Simulation summary

Task: estimate the DFT-r2SCAN result for Lu4NbV3Si4 in I-42m (remark: doubtful).
Answer: volumetric mass density 7.995 g/cm3, mean nearest-neighbour (NN) spacing 2.667 Å, lattice parameter along the a axis 5.434 Å, length of lattice vector c 14.88 Å and ⟨dNN⟩ (Lu site, 5-fold coordination) 2.894 Å